DFT results

Formula, Symmetry, System, Theory, Electronic density of states near the Fermi level (within about 0.4 eV) [states/eV per atom]
hcp Ru, "P63/mmc, hexagonal", "neutral boron in an interstitial position, 36-atom cell", r2SCAN meta-GGA, 0.729
NbSiC2, P3m1, "P substituting for C (site 5 of 6), 1 in 18", r2SCAN meta-GGA, 0.165